Calculated properties

formula & symmetry & theory & remark & energy of mixing from HgTe and MgTe in the F-43m structure [meV/atom] \\
\hline
ordered Mg0.75Hg0.25Te & P-43m & revPBE0 & doubtful: it includes the strain energy of another functional's geometry & 4.831 \\